Calculated properties

- mono-Cl-terminated Si(111), one Cl per top-layer Si, etch step (*Si)SiCl3 + *Si-Cl → *Si-*Si + SiCl4(g), where the two that stay were already bonded before the step (SiCl4 leaving, with a neighbour's Cl; once the site has reacted with 2 HCl), 1.15 nm^2 surface supercell: HSE06-D3(BJ)//r2SCAN+rVV10 (remark: r2SCAN+rVV10 missed its lab check on barriers; includes the strain of a crowded layer) forward activation energy 0.45 eV, reverse barrier height referenced to the adsorbed products 0.99 eV